Relaxed structures from a DFT study of a Ga dangling bond (backed by two Sb and one O) near the interface of Al2O3 on Ga-terminated GaSb(001)

They can include metastable forms and reference structures, such as a clean host or a free molecule. Learned potentials proposed many of the starting structures, and made any amorphous part.

A reaction's end (Al62Ga48H3O105Sb40, net moment 1 μB), relaxed in HSE06:
258
Lattice="12.2634 0 0 0 12.2634 0 -0.6517 0.1208 28.6474" pbc="T T T"
Ga 0.926 3.007 -0.003
O 9.078 8.492 0.031
Ga 2.75 6.543 0.332
Ga 5.932 2.768 0.351
Ga 0.236 8.512 0.357
Ga 7.242 9.132 0.397
Ga 8.484 6.609 0.5
H 7.172 7.536 1.108
Sb 10.735 1.855 1.387
Sb 4.225 1.367 1.746
Sb 4.568 7.957 1.656
Sb 1.363 10.569 1.746
Sb 7.436 4.47 1.805
Sb 7.965 11.138 1.779
Sb 1.609 4.7 1.869
Sb 10.663 7.388 1.921
Ga 11.95 12.223 3.041
Ga 9.178 3.065 3.226
Ga 5.811 6.154 3.192
Ga 6 12.163 3.204
Ga 3 9.188 3.333
Ga 9.146 9.225 3.265
Ga 3.013 3.039 3.386
Ga 12.175 5.984 3.48
Sb 1.291 1.486 4.695
Sb 7.558 1.511 4.706
Sb 7.514 7.633 4.711
Sb 1.474 7.639 4.846
Sb 10.626 10.746 4.819
Sb 10.594 4.506 4.937
Sb 4.504 4.607 4.878
Sb 4.496 10.727 4.857
Ga 2.91 0.03 6.268
Ga 6.093 3.05 6.283
Ga 9.035 6.16 6.315
Ga 6.037 9.144 6.346
Ga -0.063 9.22 6.296
Ga 9.051 12.268 6.308
Ga -0.127 2.964 6.413
Ga 2.954 6.106 6.397
Sb 4.495 1.554 7.785
Sb 10.646 7.689 7.792
Sb 1.416 10.761 7.84
Sb 10.561 1.478 7.94
Sb 1.417 4.567 7.901
Sb 7.553 4.577 7.855
Sb 4.485 7.623 7.92
Sb 7.559 10.727 7.867
Ga 9.165 9.218 9.344
Ga 6.008 0.038 9.352
Ga 3.006 3.045 9.382
Ga 9.049 3.08 9.439
Ga 6.003 6.032 9.415
Ga -0.135 6.15 9.368
Ga 2.901 9.2 9.356
Ga -0.107 12.239 9.43
Sb 7.658 7.586 10.758
Sb 4.445 10.754 10.808
Sb 1.46 1.539 10.909
Sb 10.618 4.629 10.918
Sb 1.343 7.714 10.944
Sb 7.481 1.579 10.998
Sb 4.499 4.498 11.023
Sb 10.65 10.714 10.991
Ga 6.106 9.185 12.076
Ga 9.136 0.086 12.428
Ga -0.042 3.138 12.396
Ga 2.971 6.187 12.362
Ga 2.94 12.22 12.426
Ga 9.067 6.127 12.461
Ga -0.161 9.186 12.637
Ga 5.975 3.007 12.749
Sb 4.747 7.626 13.637
Sb 7.495 10.697 13.67
Sb 10.704 1.638 13.947
Sb 1.282 4.865 13.918
Sb 7.645 4.645 14.129
Sb 1.448 10.778 14.08
Sb 4.383 1.268 14.204
Sb 10.38 7.715 14.179
Ga 3.446 9.314 15.086
H 2.016 3.455 15.327
Ga 5.771 11.619 15.392
Ga 8.453 9.094 15.473
Ga 0.001 0.264 15.557
Ga 9.485 3.342 15.58
Ga 11.777 5.994 15.562
Ga 6.316 6.462 15.572
Ga 2.575 2.063 15.976
O 2.443 7.91 16.048
O 4.846 10.102 16.106
O 6.935 8.207 16.218
O 6.041 2.987 16.34
O 10.83 4.56 16.312
O 4.533 5.662 16.356
O -0.325 9.419 16.397
O 7.006 0.072 16.599
O 1.144 1.15 16.686
Al 0.92 8.342 16.857
O 9.029 10.246 16.918
O 8.771 2.324 16.955
Al 7.06 1.797 17.103
Al 3.464 6.834 17.053
O 11.255 12.12 17.106
Al 5.54 4.394 17.191
O 0.37 6.691 17.172
Al 10.784 10.434 17.194
O 6.856 5.588 17.276
Al 5.817 8.992 17.425
O 3.367 2.554 17.607
O 11.271 2.444 17.867
H 2.688 3.166 17.929
Al 11.545 4.131 17.877
O 4.291 8.182 17.896
Al 7.855 11.241 17.926
O 6.222 10.532 18.268
Al 0.075 0.96 18.401
O 1.011 4.242 18.447
O 1.606 8.927 18.4
Al 9.707 1.737 18.481
O 9.18 6.891 18.529
O 2.765 6.225 18.599
Al 7.553 6.443 18.628
O 8.491 0.381 18.732
O 6.322 1.797 18.713
O 4.846 4.071 18.786
O 4.035 0.376 18.948
Al 0.836 6.046 18.857
O 6.632 7.963 18.873
O 11.144 10.078 18.891
O 1.096 11.719 18.897
Al 4.603 2.148 18.981
O 11.294 5.399 19.07
Al 3.2 8.693 19.176
Al 0.604 10.122 19.225
O 1.449 1.739 19.461
Al 5.133 11.302 19.509
O 8.756 2.728 19.638
Al 3.771 5.117 19.633
Al 2.445 0.25 19.737
O 8.376 10.112 19.667
O 3.588 10.31 19.737
O 10.948 1.064 19.761
Al 10.287 6.627 19.782
Al 1.155 3.357 19.997
Al 7.551 1.324 20.065
O 7.431 5.448 20.135
Al 7.071 9.024 20.179
Al 9.997 9.88 20.17
O 0.733 6.974 20.325
O 2.614 4.207 20.617
O 10.179 8.227 20.627
O 6.078 0.188 20.696
O 4.135 2.192 20.752
O 4.771 6.033 20.754
O 5.815 10.056 20.778
Al 8.022 3.88 20.935
O 0.812 9.694 20.875
O 3.21 8.24 20.953
O 6.865 2.593 21.248
O -0.051 3.578 21.225
Al 10.271 1.786 21.272
O 8.822 0.695 21.443
O 2.605 11.79 21.424
O 10.407 6.054 21.568
Al 6.481 6.162 21.554
Al 3.293 10.109 21.601
O 7.175 7.902 21.672
Al 1.304 7.952 21.665
Al 5.479 1.772 21.842
O 9.556 3.439 21.807
O 10.521 10.6 21.753
Al 3.056 3.103 22.013
Al 10.922 4.469 22.003
Al 3.847 6.905 21.974
Al 6.175 11.271 22.081
O 1.764 1.861 22.217
Al 10.508 7.671 22.241
Al -0.056 10.161 22.334
O 7.3 4.885 22.48
Al 9.2 11.618 22.462
O 7.78 10.523 22.597
O 11.364 1.586 22.709
O 2.288 6.643 22.728
O -0.225 8.362 22.724
O 4.622 10.606 22.843
Al 1.952 0.282 22.858
O 2.126 9.357 22.862
O 6.105 0.605 23.109
O 4.485 2.788 23.097
Al 0.452 2.856 23.061
O 5.201 6.614 23.062
Al 7.691 8.808 23.152
O 1.978 3.953 23.261
O 0.49 11.573 23.31
O 9.279 7.986 23.484
O 11.597 4.269 23.591
O 9.856 12.154 23.97
O 3.264 0.464 24.086
Al 7.779 4.417 24.062
Al 2.073 5.48 24.099
Al 11.582 0.482 24.166
Al 4.227 11.262 24.415
Al 6.915 1.28 24.548
Al 3.986 2.039 24.595
O 8.04 2.72 24.598
O 9.153 5.323 24.638
Al 1.92 9.12 24.57
Al 5.081 5.917 24.656
O 6.903 9.02 24.698
O 0.52 1.799 24.75
Al 9.481 6.992 24.988
O 3.57 5.145 25.063
O 6.438 4.916 25.164
Al 11.35 4.959 25.197
O 2.986 10.33 25.202
O 7.611 12.115 25.204
O 0.81 5.599 25.307
O 2.304 7.591 25.347
O 0.37 9.125 25.429
O 5.436 1.63 25.514
O 11.074 6.761 25.597
Al 9.392 12.02 25.727
O 5.135 7.237 25.809
Al 6.998 10.485 25.821
O 5.344 11.307 25.792
O 11.273 11.824 25.815
O 3.005 2.656 25.877
Al 0.513 7.29 26.049
Al 9.165 2.961 26.103
O 10.729 3.692 26.221
O 8.617 7.839 26.189
Al 1.304 2.32 26.257
Al 6.769 7.818 26.321
Al -0.155 10.455 26.506
O 8.744 10.534 26.472
Al 3.572 7.503 26.607
O 9.188 1.28 26.699
Al 3.178 4.367 26.735
Al 5.158 0.491 26.899
Al 6.558 4.658 26.974
Al 3.011 10.501 26.973
O 1.417 3.841 27.241
O 6.423 9.328 27.173
O 7.884 3.492 27.254
Al 9.276 9.103 27.274
O 1.329 10.966 27.301
O 4.923 4 27.445
O 3.097 6.037 27.508
O 6.976 6.326 27.453
O 3.466 8.953 27.506
O 10.989 9.476 27.523
O 3.618 12.105 27.532
O 0.852 1.474 27.789
O 0.671 7.465 27.889
O 6.221 1.301 28.092
Ga 8.094 1.683 28.241
Ga 1.861 12.381 28.631
